Calculated properties

- AlLaMgNi, film with its surfaces parallel to the (110) planes, thickness t ≈ 8 Å (ordered-cell indices), Tl substitution at the outermost Al sites: N12-SX theoretical band gap 0.00 eV
- AlAs2Ga3NP (space group Cm, No. 8): r2SCAN0 volume 18.4 Å³ per atom
- CrAu6In (space group P4/mmm), Co substituting for Cr, 1 in 4: optB88-vdW (remark: not the ground state) density of states within about 0.4 eV of the Fermi level 0.483 states/eV per atom, spin polarisation near the Fermi level -16.77 %, net spin moment of the cell 14.1 μB, largest spin moment on one atom 3.774 μB
- ordered Ge0.375Si0.625 (space group P-4m2, No. 115), P atom occupying a Si lattice site (next to 2 Ge and 2 Si), sublattice concentration 1/20: HSE06 theoretical widest gap near the Fermi level 0.770 eV, theoretical gap between filled and empty levels 0.000 eV
- Ag5Ca6Ir (space group Cmmm, No. 65), (100) facet, 7.6 Å thick: r2SCAN+D3(BJ)-ATM (remark: doubtful) density of states within about 0.2 eV of the Fermi level 0.452 states/eV per atom
- Rb2NiCl5 (space group I4mm), (100) surface, 10.5 Å film: HSE06 electron affinity 5.85 eV
- Ba2MgO6Pt (space group Fm-3m, No. 225), neutral Ba monovacancy, 30-atom supercell, elemental reference states: HSE06 (remark: doubtful: it includes the strain energy of another functional's geometry) formation energy 10.00 eV
- Mg2VO4 (space group Fd-3m), Li substituting for V, 25% Li: OFR2 density of states within about 0.4 eV of the Fermi level 0.116 states/eV per atom, net spin moment of the cell 0.001 μB, largest spin moment on one atom 0.000 μB
- Co3Fe2Pt3 (space group Pmmm, No. 47), Cu atom occupying a Fe lattice site, sublattice concentration 1/8: r2SCAN lattice constant a 3.671 Å, lattice constant b 3.720 Å, lattice constant c 7.658 Å, mean distance from the doped site to its 12 nearest neighbours 2.643 Å, change in volume per atom -0.014 %
- O8P2W (space group P-1, No. 2), S atom occupying an O lattice site (site 4 of 6), sublattice concentration 1/32: optB88-vdW (remark: doubtful: it includes the strain energy of another functional's geometry) substitution energy 3.86 eV
- Ba2MnO3 (space group C2/c, No. 15), N atom occupying an O lattice site (site 2 of 4), sublattice concentration 1/12: PBEsol+U (remark: not the ground state) net spin moment of the cell 19 μB, largest spin moment on one atom 4.459 μB
- ordered In0.8Al0.2P0.4Sb0.6 (space group C2, No. 5), (100) facet, 4.9 Å thick: PBEsol+D3 ionization energy 4.37 eV
- Mg2Co3Ga (space group R-3m), Fe substituting for Co, 1 in 12: PBEsol+DMFT largest lasting moment of a d shell in the paramagnet 1.976 μB, largest instantaneous moment of a d shell 2.362 μB
- NbPd, film with its surfaces parallel to the (100) planes, thickness t ≈ 9 Å (ordered-cell indices), Hf substitution at the outermost Nb sites: r2SCAN work function 4.21 eV
- CoNiP2Sr (space group I-4m2, No. 119): MACE-MPA-0 (machine-learned potential) elastic constant C44 29.66 GPa, Poisson's ratio (Hill average) 0.302, longitudinal speed of sound in a polycrystal 4.663 km/s, transverse speed of sound in a polycrystal 2.485 km/s, elastic Debye temperature 321.8 K
- N6Y5Zr (space group C2/m, No. 12), B atom occupying a N lattice site (site 1 of 2), sublattice concentration 1/18: LDA (remark: doubtful: it includes the strain energy of another functional's geometry) substitution energy 5.53 eV
- Sr2Mg6Sn3 (space group P-62m): PBEsol theoretical band gap 0.00 eV
- Rb2AgRhCl6 (space group Fm-3m), (110) surface, 7.0 Å film: HSE06 theoretical smallest direct gap 2.299 eV
- Sc6Si2Te3Se (space group P-1), neutral Te vacancy (site 2 of 2), 36-atom cell: HSE06 density of states within about 0.4 eV of the Fermi level 0.339 states/eV per atom
- Ga3NiSc3Si2 (space group P31m, No. 157): v2-sregTM density of states within about 0.4 eV of the Fermi level 0.435 states/eV per atom
- Ga2HgPo4 (space group I-42m, No. 121): B3PW91 (remark: doubtful: the k-mesh, or the interpolation on it, may be too coarse) theoretical widest gap near the Fermi level 0.604 eV, theoretical gap between filled and empty levels 0.604 eV
- NaSeAsS (space group Cc), Rb substituting for Na, 1 in 8: PBEsol+D3(BJ) (remark: doubtful: it includes the strain energy of another functional's geometry) substitution energy 0.39 eV
- Ta2W2MoRu5 (space group P2/m), neutral Ru vacancy (next to 2 Mo, 5 Ru, 2 Ta and 4 W), 30-atom cell: r2SCAN+SOC density of states within about 0.4 eV of the Fermi level 0.568 states/eV per atom
- AgZn6Zr2 (space group P6/mmm, No. 191), (10-10) facet, 13.1 Å thick: r2SCAN density of states within about 0.2 eV of the Fermi level 0.697 states/eV per atom